Calculated properties

| Crystal | Space group | System | Functional | Surface formation energy of the most stable termination of the (100) facet at the upper limit of the boron chemical potential [J/m^2] | Work function of the energetically preferred (100) termination in the boron-rich limit [eV] |
|---|---|---|---|---|---|
| ruthenium boride Ru7B3 | P63mc | face: (1 0 0), rich: B | PBEsol | 2.88 | 4.87 |